Simulation summary

PBEsol gives Ga impurity at the Σ5 (310)[001] symmetric tilt grain boundary in face-centered cubic Al (solute coverage of one atom per 1.01 nm²) (remark: the same calculation in r2SCAN missed its lab check) a minimum segregation energy over all sites, relative to a substitutional site in bulk Al (negative if bound) of -0.18 eV.